Calculated properties

ωB97X-D3(BJ) predicts that gaseous IrH(Me-amd)(SiH3)(CO)2 (Me-amd: N,N'-dimethylacetamidinate) has a magnitude of the dipole moment of 4.65 D.

HSE06 hybrid DFT predicts that P42/nmc tetragonal HfO2, Yb on 18.8% of cation sites, compensating O vacancies on 4.69% of O sites (no applied stress, one SQS realization with cell contents Hf26Yb6O61) (remark: the same calculation in r2SCAN+rVV10 missed its lab check; the tetragonal cell is distorted, and is tetragonal only on average; nearer to cubic than to tetragonal) has a mean strain-clamped static permittivity, electronic plus ionic of 27.5, a lowest principal static κ at fixed strain of 23.3, an intermediate principal static dielectric constant (strain-clamped) of 28.2 and a maximum principal static dielectric constant, strain-clamped of 31.1.

ωB97M-V//ωB97X-D3(BJ) gives the fragmentation of gaseous ZrF3(NH2)⁺ to ZrF2(NH2)⁺ and a neutral F atom (remark: not checked against measurements) a D(0 K) of 3.91 eV.

r²SCAN+rVV10 gives gallium-doped Hf0.5Zr0.5O2 in the polar Pca2_1 phase, Ga on 6.25% of cation sites with compensating V_O on 1.56% of O sites ((001) film, in-plane biaxial strain 0%, a single quasi-random Hf15Zr15Ga2O63 configuration) a crystal density of 8.082 g/cc and an effective polar vibrational mode frequency of 292 cm-1.

rev-vdW-DF2 gives rhombohedral Nb6Zn7 (space group R-3m) a phonon cutoff frequency ν_max, excluding LO–TO splitting of 296 cm-1, a zero-point vibrational energy of 0.031 eV/atom and a molar vibrational entropy at 298 K (per mole of formula units) of 422.7 J/(mol K).

r²SCAN+rVV10 predicts that fluorinated MgO(111), with 13.1 bridging F per nm² (remark: a thin slab's edges, which may be those of its other face) has a vacuum-aligned VBM energy of -8.13 eV and a CBM vs. vacuum of -1.88 eV.

r²SCAN ΔSCF gives an O atom (of a hydroxyl; neighbours Ga at 1.88 Å (which has 4 O), Zn at 2.09 Å (4 O), Zn at 2.12 Å (5 O); H at 0.976 Å; 0.98 Å from the defect) at interstitial H (charge +1; as a hydroxyl; nearest metals Ga at 2.3 Å, Zn at 2.6 Å, Zn at 2.7 Å, Ga at 2.9 Å and In at 3.1 Å) in a-InGaZnO4 at a low density of 5.53 g/cm³ (remark: a learned potential made the glass; without the cell's charged background, about 0.2 eV higher per unit of positive charge) an oxygen 1s core-level binding energy minus its mean value in the film without defects of 2.58 eV.

r²SCAN+rVV10//rev-vdW-DF2 predicts that HCO* dissociation to CH* + O* on the (110) face of the γ phase of TiAl, Al-terminated (remark: not checked against measurements; the slab's lower magnetic state isn't used) has a ΔE_rxn (species adsorbed separately) of -2.30 eV.

r2SCAN meta-GGA gives a rhodium dopant on a hafnium site (RhHf) in monoclinic HfO2 (charge -3, atom: Hf with 7 O at 2.06 to 2.31 Å and 1 Rh at 2.70 Å, 2.7 Å from the defect) a ground-state q_Bader(Hf) of 2.56 e and a Hf Bader charge variation ΔQ with respect to the perfect lattice of -0.09 e.

RPBE on rescaled r²SCAN geometries (VASP) gives substitutional Os on the Ru site at the (111) intrinsic stacking fault in cubic Ru (space group Fm-3m) (with respect to the same site in the bulk) (remark: not checked against measurements) a site energy ΔE in a hexagonal (ABA) stacking environment, 1.1 Å from the central plane of the planar defect of -0.007 eV and an E_seg (cubic stacking, 3.2 Å from the fault midplane) of 0.012 eV.

PBEsol + Boltzmann transport with a constant mean free path predicts that SrPd2Ge2 (space group I4/mmm) (r2SCAN structure) (remark: the same calculation in r2SCAN missed its lab check) has a single-band carrier concentration at 295 K from the absolute value of the mean R_H of 15.5 ×10²² cm⁻³ and a Hall mobility μ_H at 295 K per nanometer of mean free path of 0.361 cm2/V·s.

B2GP-PLYP-D3(BJ)//ωB97X-D3(BJ) predicts that the gas-phase dissociation SiF3(dmae) → SiF3 + dmae (dmae: 2-dimethylaminoethoxo) (remark: not checked against measurements) has a bond dissociation energy (BDE) at 0 K of 5.63 eV.

rev-vdW-DF2//PBE0-D3(BJ) predicts that the gas-phase reaction Nb2Cl10 → 2 NbCl5 (remark: not checked against measurements) has a ΔH_d at 298 K (dissociation) of 40.6 kJ mol⁻¹.

r²SCAN+rVV10 predicts that one NO molecule in hydrogenated amorphous silicon carbide (SiC:H) with 42% H (modelled as Si40C44H60) (at one cell's bottleneck, in a ring of 9 Si and 9 C atoms, centred 1.84 Å from the nearest atom of the undisturbed glass, closest contact N to H 1.84 Å, at the transition state) (remark: the glass is a bond-switching model; the search can miss sites where the gas takes an electron or reacts; for the intact gas, which may also react with the glass) has a net AIM charge on the molecule of -0.21 e, a molecular spin moment ratio μ_mol/μ_free of 0.94, a bond distance within the molecule of 1.182 Å, a largest single-atom displacement of the glass network of 0.90 Å and an energy cost of deforming the glass of 0.58 eV.

r²SCAN+rVV10 gives ZrCl4 adsorbed on silicon (100)-(2×1) with one NH2 and one H on every dimer, the NH2 groups lined up on the same side of the row (associative (non-dissociative) adsorption at 0.85 nm⁻²) (remark: not checked against measurements) an E_slab+ads − E_slab − E_ads,free of -1.79 eV.

r2SCAN meta-GGA predicts that a sodium dopant on a tantalum site (NaTa) in LiNbO3-type LiO3Ta (remark: this charge state isn't settled) has a shortest Na–O bond length, q = +4 of 2.16 Å, a Δr(Na) from the lattice site, q = +4 of 0.78 Å, a shortest Na–O bond length, q = +3 of 2.09 Å, a Δr(Na) from the lattice site, q = +3 of 0.74 Å, a shortest Na–O bond length, q = -1 of 2.06 Å and a Δr(Na) from the lattice site, q = -1 of 0.42 Å.

detailed balance with unit sticking on optB88-vdW//rev-vdW-DF2 gives CF2O adsorbed on Cu(111) (remark: the same calculation in rev-vdW-DF2 missed its lab check on binding energies) a log10 k_des(200 °C) in s⁻¹ of 12.9, a log10 k_des(300 °C) in s⁻¹ of 13.1 and a log10 k_des(400 °C) in s⁻¹ of 13.3.

r2SCAN meta-GGA gives V_O+H+F near the interface of amorphous HfO2 on amorphous In2O3 (0.0 Å deep in a-HfO2, measured from interface 1) (remark: one site in one model; this method missed its lab check) an oxygen-hydrogen bond length, charge state +2 of 0.970 Å, a harmonic O–H stretching wavenumber in charge state +2 of 3664 cm-1, an anharmonic O-H stretch LVM frequency, charge state +2 of 3476 cm-1, a harmonic O–D stretching frequency, charge state +2 of 2668 cm-1 and an anharmonic stretch wavenumber of the O-D bond, charge +2 of 2567 cm-1.

r²SCAN+rVV10 gives a shorted capacitor of tetragonal (P4mm) BaTiO3 (001) between SrO-ended SrRuO3(001) electrodes (17 cation planes thick, ending in TiO2, cubic perovskite SrRuO3 strained to fit the film, abrupt single-domain model, with Zr in place of all the outermost cations at its top interface, polarized toward the top interface, planes counted from the interface that the polarization points away from) (remark: not checked against measurements) an out-of-plane polar cation–anion displacement δ_z in cation plane 13 of 0.12 Å, an out-of-plane polar cation–anion displacement δ_z in cation plane 14 of 0.10 Å, an out-of-plane polar cation–anion displacement δ_z in cation plane 15 of 0.11 Å, an out-of-plane polar cation–anion displacement δ_z in cation plane 16 of 0.11 Å and an out-of-plane polar cation–anion displacement δ_z in cation plane 17 of 0.20 Å.

transition-state theory on HSE06-D3(BJ)//r²SCAN+rVV10 predicts that the reaction O-Hf(NEt2)3* + NH3 → O-Hf(NH2)(NEt2)2* + HNEt2 (co-reactant's ligand exchange; following O-H* + Hf(NEt2)4 → O-Hf(NEt2)3* + HNEt2; the grafted Hf is bonded to one O and one OH of the surface) on hydroxylated α-cristobalite SiO2(101) with 4.9 single silanols per nm² (1.63 nm² surface cell) (remark: r2SCAN+rVV10 missed its lab check on barriers; a higher saddle may lie on the way; a lower path may exist) has a log10 k_ads→TS (k in s⁻¹) at 300 °C of 3.8 and a log10 k_ads→TS (k in s⁻¹) at 400 °C of 5.1.

HSE06-D3(BJ)//r²SCAN+rVV10 gives the reaction H2(g) + CH3* → H* + CH4(g) (exchange with a surface group; the molecule's H atom bonds to the surface group's C atom, and the rest of the molecule stays on the surface) at a surface Ga atom on otherwise clean GaN(11-20) surface (H adsorbed on a neighbouring N atom, 1.14 nm² slab cell) (remark: not checked against measurements; a state may be no true minimum) an E_ads before reaction (negative = bound) of -0.16 eV.

HSE06-D3(BJ)//r²SCAN+rVV10 gives the reaction CH3* + H* → CH4(g) (recombinative desorption) at two bonded surface atoms (Ga-CH3 and N-H) on otherwise clean In0.25Ga0.75N(10-10) surface (1.39 nm² surface cell) (remark: not checked against measurements; one random arrangement of the alloy) a net reaction energy to the desorbed, separated products of 1.68 eV, a ΔE_r to the adsorbed product state, prior to desorption of 1.39 eV and an energy cost of desorbing the gaseous product from the surface of 0.29 eV.

transition-state theory on optB88-vdW//r²SCAN+rVV10 (no better than guessing on published processes) predicts that the initial uptake of (cyclopentadienyl)tris(dimethylamido)hafnium after the inhibitor trimethoxy(phenyl)silane (100 Pa; a full layer wherever it stays) on bare W(110) versus amorphous SiO2 with 4.1 OH per nm² (precursor at 10 Pa) (remark: r2SCAN+rVV10 missed its lab check on sticking probabilities; first steps on ideal surfaces, not a film's selectivity; one patch of a glass that a learned potential made; the limits are for a further step that takes 1 s or no time; the slab has a lower form; this approach missed its lab check on selectivity; uptake on W(110) is rough) has a lower bound on the base-10 logarithm of the uptake rate on W(110) relative to SiO2 at 150 °C of -5.4 and an upper limit of the log10 uptake-rate ratio W(110)/SiO2 at 150 °C of 0.0.

r²SCAN-D4//ωB97X-D3(BJ) predicts that the gas-phase dissociation SiH3(CH2SiMe3) → SiH3 + CH2SiMe3 (remark: not checked against measurements) has a bond dissociation energy (BDE) at 0 K of 3.44 eV.